Calculated properties

Ga3AlP4 [P-43m], Bi on Al's site, an ordered alloy, with the pure elements as reservoirs by HSE06 (remark: not checked against measurements) => formation energy with the Fermi level at midgap 3.69 eV, favored charge state for the Fermi level at the gap center 1 e, formation energy at the VBM for charge state +2 1.88 eV, formation energy at the VBM for charge state +1 2.55 eV, formation energy at the VBM for charge state 0 3.78 eV
Al4AsSb3 [P-43m], Br at the As position, ordered alloy, chemical potentials referenced to the elemental phases by r²SCAN+rVV10 with HSE06 band edges (remark: not checked against measurements) => formation energy with the Fermi level at midgap 1.46 eV, favored charge state for the Fermi level at the gap center 2 e
tetragonal TiBaO3 [P4mm, #99], Pd(i) defect, using elemental reference phases for the atomic chemical potentials by rev-vdW-DF2 with HSE06 band edges (remark: the perfect host is probably unstable at 0 K; a lower state may be missing; not checked against measurements) => formation energy with the Fermi level at midgap 3.11 eV, favored charge state for the Fermi level at the gap center 2 e
luzonite Ga3AlAs4 [P-43m], Be on Al's site, an ordered alloy, with the pure elements as reservoirs by rev-vdW-DF2 with HSE06 band edges (remark: not checked against measurements) => formation energy with the Fermi level at midgap 0.41 eV, favored charge state for the Fermi level at the gap center -1 e